First-principles data

With PBE+D3(BJ), we obtain for a sheet of Sn2Ge2SeS7 (remark: doubtful: it includes the strain energy of another functional's geometry) an E_mix (reference: SnGeSe4 and SnGeS4 sheets of the same type) of 1.365 meV atom⁻¹. With DFT (r2SCAN), we obtain for a (100)-oriented surface of TaNbN (space group P4/nmm, no. 129) (6.3 Å film) an electron work function of 3.57 eV. Calculations on Mo4S4SeTe3 (space group P3m1, no. 156) with DFT (r2SCAN) yield a computed E_gap (HOMO-LUMO) of 0.057 eV. Calculations on a (11-20)-oriented surface of wurtzite InN (3.5 Å film) with DFT (LDA) yield a surface energy σ of 1.40 J/m². With LAK, we obtain for K3NaBa2Sn2O8 (space group P1) (remark: doubtful: it includes the strain energy of another functional's geometry) a mixing energy relative to K2BaSnO4 and Na2BaSnO4 in the C2/m structure of 10.44 meV atom⁻¹. With DFT-PBE, we obtain for a (010)-oriented surface of FeNiB2 (space group Amm2, no. 38) (4.4 Å film) an average nearest-neighbor distance of 1.932 Å, a slab thickness between the outermost nuclei of 2.925 Å and a shortest interatomic distance of 1.743 Å. Calculations on In3Al3P2Sb4 (space group P3m1, no. 156) with DFT (LDA) yield a computed E_gap (HOMO-LUMO) of 0.000 eV. With DFT-PBE, we obtain for a (110)-oriented surface of LiPdGa2 (space group Fm-3m, no. 225) (4.4 Å film) a surface energy σ of 0.73 J/m². Calculations on a (100)-oriented surface of polar orthorhombic ZrO2 (10.6 Å film) with DFT-PBE yield an IP of 7.08 eV. With DFT (r2SCAN), we obtain for a (110)-oriented surface of MgAgAs-type TiPtGe (4.2 Å film) an EA of 4.09 eV. Calculations on a (110)-oriented surface of zinc-blende GaAs (12.1 Å film) with PBEsol+D3(BJ) yield an EA of 3.96 eV. Experiment gives the (110) surface of GaAs (F-43m) an electron affinity of 4.07 eV (single crystal, (110) face, photoelectric threshold minus gap). With vdW-DF-C09, we obtain for a (10-10)-oriented surface of BaZnO2 (space group P3121, no. 152) (11.9 Å film) a computed direct band gap of 2.150 eV. Calculations on the neutral V_Sb defect in In4PAs2Sb (space group Pmm2, no. 25) (32-atom cell) with PBEsol0 yield a computed E_gap (HOMO-LUMO) of 1.005 eV and a maximum site-projected spin moment of 0.044 μ_B. With DFT-PBE, we obtain for a (11-20)-oriented surface of w-AlN (9.3 Å film) a computed direct band gap of 3.013 eV. Experimentally, bulk AlN (2H, P63mc) has a band gap of 6.2 eV (direct). With DFT-PBEsol, we obtain for the P_O defect (3-fold site) in MgTiO3 (space group C2/m, no. 12) (1 in 18) a total spin magnetic moment of the cell of 1 μ_B and a maximum site-projected spin moment of 0.327 μ_B. With PBEsol+D3, we obtain for MgCd2S2Se (space group P3m1, no. 156) a computed bandgap energy of 1.41 eV.